DFT results

bare Au(111), ordered monolayer of the carboxylic acid C12H24O3 (R-COOH → RCOO* + ½ H2, R = 11-hydroxyundecyl), 4.58 molecules per nm², 1 per cell
functional: optB88-vdW on rev-vdW-DF2 geometries
remark: not checked against measurements; without the herringbone reconstruction
reaction energy per molecule (from the uncoated surface and the gas, negative if favourable): -1.16 eV

bare Rh(111), ordered monolayer of the phosphonic acid C6H2F5O3P (R-PO(OH)2 → RPO3H* + ½ H2, R = pentafluorophenyl), 3.22 molecules per nm², 2 per cell
functional: r²SCAN+rVV10 on rev-vdW-DF2 geometries
remark: not checked against measurements
reaction energy per molecule (from the uncoated surface and the gas, negative if favourable): -2.23 eV
work function of the uncoated surface: 5.24 eV

clean MgO(100) surface, ordered monolayer of the sulfonic acid C8H18O3S (R-SO3H → RSO3* + H*, R = octyl, H* on a surface anion), 3.25 × 10¹⁴ molecules/cm², 2 per cell
functional: r²SCAN+rVV10 on rev-vdW-DF2 geometries
remark: not checked against measurements
reaction energy per molecule (from the uncoated surface and the gas, negative if favourable): -2.87 eV

clean RuO$_{2}$(110) surface, ordered monolayer of the sulfonic acid C12H26O3S (R-SO3H → RSO3* + H*, R = dodecyl, H* on a surface anion), 5.1 × 10¹⁴ molecules/cm², 2 per cell
functional: rev-vdW-DF2
remark: not checked against measurements; r2SCAN+rVV10's magnetism here may be an artefact; not every molecule is bonded to the surface; protons moved, so the layer isn't quite the equation's product; without spin, though the layer may be magnetic
reaction energy per molecule (from the uncoated surface and the gas, negative if favourable): -2.88 eV
reaction energy per area (from the uncoated surface and the gas, negative if favourable): -14.7 eV/nm²

clean AlN(10$\bar{1}$0) surface, ordered monolayer of the thiol C12H23F3S (R-SH → RS* + H*, R = 12,12,12-trifluorododecyl, H* on a surface anion), 3.24 × 10¹⁴ molecules/cm², 1 per cell
functional: r²SCAN+rVV10 on rev-vdW-DF2 geometries
remark: not checked against measurements
reaction energy per molecule (from the uncoated surface and the gas, negative if favourable): -4.13 eV

bare rutile GeO2(110), ordered monolayer of the carboxylic acid C11H5F17O2 (R-COOH → RCOO* + H*, R = 1H,1H,2H,2H-perfluorodecyl, H* on a surface anion), 2.8 molecules per nm², 1 per cell
functional: BEEF-vdW on rev-vdW-DF2 geometries
remark: not checked against measurements; sensitive to the slab's thickness
reaction energy per molecule (from the uncoated surface and the gas, negative if favourable): -2.49 eV

clean Ag(111), ordered monolayer of the carboxylic acid C7H5F9O2 (R-COOH → RCOO* + ½ H2, R = 1H,1H,2H,2H-perfluorohexyl), 2.32 × 10¹⁴ molecules/cm², 1 per cell
functional: r²SCAN+rVV10 on rev-vdW-DF2 geometries
remark: not checked against measurements
reaction energy per molecule (from the uncoated surface and the gas, negative if favourable): -1.00 eV
work function of the uncoated surface: 4.53 eV

clean Al(111), ordered monolayer of the phosphonic acid C12H24F3O3P (R-PO(OH)2 → RPO3H* + ½ H2, R = 12,12,12-trifluorododecyl), 4.15 × 10¹⁴ molecules/cm², 2 per cell
functional: rev-vdW-DF2
remark: not checked against measurements; a thicker slab binds a little more weakly
reaction energy per molecule (from the uncoated surface and the gas, negative if favourable): -3.45 eV
reaction energy per area (from the uncoated surface and the gas, negative if favourable): -14.3 eV/nm²

bare tetragonal SrTiO3(001), SrO-ended, ordered monolayer of the amine C8H19N (R-NH2 → RNH2*, R = octyl), 3.3 × 10¹⁴ molecules/cm², 1 per cell
functional: r²SCAN+rVV10 on rev-vdW-DF2 geometries
remark: not checked against measurements
reaction energy per molecule (from the uncoated surface and the gas, negative if favourable): -1.39 eV

bare WC(0001), ending in W, ordered monolayer of the amine C18H39N (R-NH2 → RNH2*, R = octadecyl), 3.9 × 10¹⁴ molecules/cm², 2 per cell
functional: rev-vdW-DF2
remark: not checked against measurements
reaction energy per molecule (from the uncoated surface and the gas, negative if favourable): -2.62 eV
reaction energy per area (from the uncoated surface and the gas, negative if favourable): -10.2 eV/nm²
work function of the uncoated surface: 5.18 eV

adsorbate-free rutile-type TiO$_{2}$(110), ordered monolayer of the carboxylic acid C7H6O2 (R-COOH → RCOO* + H*, R = phenyl, H* on a surface anion), 5.23 × 10¹⁴ molecules/cm², 2 per cell
functional: r²SCAN+rVV10 on rev-vdW-DF2 geometries
remark: not checked against measurements; sensitive to the slab's thickness; not every molecule is bonded to the surface; protons moved, so the layer isn't quite the equation's product
reaction energy per molecule (from the uncoated surface and the gas, negative if favourable): -1.81 eV

bare Cu(110), ordered monolayer of the thiol C4H10S (R-SH → RS* + ½ H2, R = butyl), 4.46 molecules per nm², 2 per cell
functional: optB88-vdW on rev-vdW-DF2 geometries
remark: not checked against measurements; without the metal adatoms that real thiolates bind; a thicker slab binds a little more weakly
reaction energy per molecule (from the uncoated surface and the gas, negative if favourable): -1.92 eV

pristine ($\bar{1}$11) facet of monoclinic-phase ZrO$_{2}$, ordered monolayer of the phosphonic acid C12H11O3P (R-PO(OH)2 → RPO3H* + H*, R = biphenyl-4-yl, H* on a surface anion), 2.25 × 10¹⁴ molecules/cm², 1 per cell
functional: BEEF-vdW on rev-vdW-DF2 geometries
remark: not checked against measurements; protons moved, so the layer isn't quite the equation's product
reaction energy per molecule (from the uncoated surface and the gas, negative if favourable): -3.05 eV

clean Ni(111), ordered monolayer of the phosphonic acid C6H7O3P (R-PO(OH)2 → RPO3* + H2, R = phenyl), 4.81 × 10¹⁴ molecules/cm², 2 per cell
functional: optB88-vdW on rev-vdW-DF2 geometries
remark: not checked against measurements
reaction energy per molecule (from the uncoated surface and the gas, negative if favourable): -1.39 eV

clean Ir(111), ordered monolayer of the amine C18H39N (R-NH2 → RNH2*, R = octadecyl), 3.93 × 10¹⁴ molecules/cm², 1 per cell
functional: rev-vdW-DF2
remark: not checked against measurements; a thicker slab probably binds a little more strongly
reaction energy per molecule (from the uncoated surface and the gas, negative if favourable): -2.68 eV
reaction energy per area (from the uncoated surface and the gas, negative if favourable): -10.5 eV/nm²

bare CoSi2(111), ending in a Si-Co-Si trilayer, ordered monolayer of the amine C18H39N (R-NH2 → RNH2*, R = octadecyl), 5.47 × 10¹⁴ molecules/cm², 2 per cell
functional: BEEF-vdW on rev-vdW-DF2 geometries
remark: not checked against measurements; not every molecule is bonded to the surface
reaction energy per molecule (from the uncoated surface and the gas, negative if favourable): 0.19 eV